{"formula": "film of cubic Si(100) on cubic SrO(100)", "xc": "r2SCAN+rVV10", "work of separation [J/m²]": 1.07, "shortest distance across [Å]": 1.71, "interface dipole [eV]": 3.67}
{"formula": "film of cubic YSe(100) on rhombohedral Zn2SiO4(11-20)", "xc": "r2SCAN+rVV10", "remark": "this method failed a lab check: work of separation", "work of separation [J/m²]": 1.58}
{"formula": "P212121 BaGeO3(001) on I41/amd TiO2(101)", "xc": "r2SCAN+rVV10", "work of separation [J/m²]": 0.804, "shortest distance across [Å]": 1.93, "interface dipole [eV]": -1.84}
{"formula": "film of cubic YAg(111) on tetragonal CoPt(101)", "xc": "r2SCAN+rVV10", "work of separation [J/m²]": 3.38, "shortest distance across [Å]": 2.71, "contact potential [eV]": -2.35}
{"formula": "Ia-3 La2O3(110) on F-43m GaAs(110)", "xc": "r2SCAN+rVV10", "work of separation [J/m²]": 1.34, "shortest distance across [Å]": 1.90, "interface dipole [eV]": -2.96}
{"formula": "I4/mmm RbAgO(110) on P-421m BaS3(100)", "xc": "r2SCAN+rVV10", "work of separation [J/m²]": 0.271, "shortest distance across [Å]": 3.31, "interface dipole [eV]": -0.785}
{"formula": "Pm-3m Na3OCl(100) on P42/mnm SnO2(100)", "xc": "r2SCAN+rVV10", "work of separation [J/m²]": 1.24, "shortest distance across [Å]": 2.03, "interface dipole [eV]": -3.14}
{"formula": "film of cubic Nb3Ge(111) on cubic ZrO2(111)", "xc": "r2SCAN+rVV10", "remark": "this method failed a lab check: work of separation", "work of separation [J/m²]": 1.93}